Calculated properties

| Crystal | Case | Functional | Remark | Result |
|---|---|---|---|---|
| Si-terminated ZrSi2(021) with subsurface interstitial S | c < a < b setting, S coverage 1.6 nm⁻², lowest-energy site at depth 2.58–5.16 Å | rev-vdW-DF2 | metastable, as a structure with a displaced host atom lies over 1 eV lower | perpendicular height of sulfur measured from the outermost atoms of the clean surface -5.83 Å; nearest S–Si separation 2.06 Å; nearest S–Zr separation 2.63 Å; net Bader charge of S -1.57 e |
| the transition state for diffusion of S into the Si-terminated CoSi2(111) surface | 2.0 S atoms/nm², between its most stable site up to 2.58 Å deep and that 2.58 to 5.16 Å deep | rev-vdW-DF2 | the saddle leads to a state with a displaced host atom | perpendicular height of sulfur measured from the outermost atoms of the clean surface -4.66 Å; nearest S–Co separation 2.03 Å; net Bader charge of S -1.29 e |